[GGA-PBEsol] Mo2Co2Ni (space group I4/mmm), +2.25% biaxial strain in the (110) plane, other dimensions held: average nearest-neighbor distance ⟨d_NN⟩ = 2.524 Å, min. Mo–1NN distance = 2.612 Å, d_max from Mo to its first coordination shell = 2.641 Å
[GGA-PBEsol] Ga2AlN3 (space group I-4m2), +3% shear strain between [100] and [001]: average nearest-neighbor distance ⟨d_NN⟩ = 1.913 Å, min. N–1NN distance = 1.888 Å, d_max from N to its first coordination shell = 1.960 Å
[r2SCAN meta-GGA] CsCl-type MgAg, on the lattice of MgMn: average nearest-neighbor distance ⟨d_NN⟩ = 2.843 Å, avg. NN distance at the Ag site (8 neighbors) = 2.843 Å
[GGA-PBE] Cu2NiO3 (space group P42/mmc), +2.4% uniaxial strain along [110], other dimensions held: average nearest-neighbor distance ⟨d_NN⟩ = 1.943 Å, min. Ni–1NN distance = 1.914 Å, d_max from Ni to its first coordination shell = 1.914 Å
[r2SCAN meta-GGA] CaCO₃ (space group Pnma, no. 62), +2.4% biaxial strain in the (001) plane, other dimensions held: average nearest-neighbor distance ⟨d_NN⟩ = 1.516 Å, min. O–1NN distance = 1.286 Å, d_max from O to its first coordination shell = 1.299 Å
[GGA-PBEsol] PbTl₂GeTe₂, two-dimensional structure, +1.2% uniaxial strain along a shortest lattice vector: average nearest-neighbor distance ⟨d_NN⟩ = 2.787 Å, separation of the outermost nuclei along the surface normal = 9.159 Å, min. Tl–1NN distance = 2.657 Å, d_max from Tl to its first coordination shell = 2.909 Å, in-plane transverse strain = -0.360 %
[GGA-PBE] ZrTe₅, two-dimensional structure, +1.5% biaxial strain in its plane: average nearest-neighbor distance ⟨d_NN⟩ = 2.905 Å, separation of the outermost nuclei along the surface normal = 5.348 Å, min. Zr–1NN distance = 2.980 Å, d_max from Zr to its first coordination shell = 3.011 Å
[GGA-PBEsol] Pb₂SrHfO₆ (space group Fm3̄m, no. 225), on the lattice of Pb2SrIrO6: average nearest-neighbor distance ⟨d_NN⟩ = 2.213 Å, avg. NN distance at the Hf site (6 neighbors) = 1.992 Å
[GGA-PBE] Hf₄PtS₈TeSe, two-dimensional structure, +0.75% biaxial strain in its plane: average nearest-neighbor distance ⟨d_NN⟩ = 2.541 Å, separation of the outermost nuclei along the surface normal = 3.602 Å, min. Se–1NN distance = 2.653 Å, d_max from Se to its first coordination shell = 2.721 Å
[GGA-PBE] PtPdGeSi (space group Pmc2₁, no. 26), on the lattice of PtNiGeSi: average nearest-neighbor distance ⟨d_NN⟩ = 2.416 Å, avg. NN distance at the Pd site (10 neighbors) = 2.634 Å
[GGA-PBEsol] Bi₂Se₃, two-dimensional structure: average nearest-neighbor distance ⟨d_NN⟩ = 2.773 Å, separation of the outermost nuclei along the surface normal = 6.192 Å, a = 4.104 Å, b lattice parameter = 10.08 Å, average distance from the Bi site to the atoms in its nearest-neighbour shell = 2.884 Å
[GGA-PBEsol] Ga₃PAs₂ (space group P3m1, no. 156), on the lattice of In3PAs2: average nearest-neighbor distance ⟨d_NN⟩ = 2.580 Å, avg. NN distance at the Ga site (4 neighbors) = 2.608 Å
[r2SCAN meta-GGA] TiNb₂N₃ (space group P4/mmm, no. 123), on the lattice of HfNb2N3: average nearest-neighbor distance ⟨d_NN⟩ = 2.207 Å, avg. NN distance at the Ti site (6 neighbors) = 2.214 Å
[GGA-PBEsol] In₂Ga₃As₅ (space group C2, no. 5), -3.6% uniaxial strain along [100], other dimensions held: average nearest-neighbor distance ⟨d_NN⟩ = 2.456 Å, min. Ga–1NN distance = 2.418 Å, d_max from Ga to its first coordination shell = 2.443 Å
[GGA-PBE] RbAuC₂N₂ (space group R3̄, no. 148), on the lattice of KAuC2N2: average nearest-neighbor distance ⟨d_NN⟩ = 1.596 Å, avg. NN distance at the Rb site (6 neighbors) = 2.941 Å
[GGA-PBEsol] NbO₂ (space group P4₂/mnm, no. 136), on the lattice of VO2: average nearest-neighbor distance ⟨d_NN⟩ = 1.876 Å, avg. NN distance at the Nb site (6 neighbors) = 1.923 Å